Computed values

At the r²SCAN level, NaAlB14 [Imma] shows an average net Bader charge per Na atom of 0.85 e, an average net Bader charge per Al atom of 2.44 e and an average net Bader charge per B atom of -0.24 e.
At the r²SCAN level, Pd5Se [C2/m] shows an average net Bader charge per Pd atom of 0.00 e and an average net Bader charge per Se atom of -0.01 e.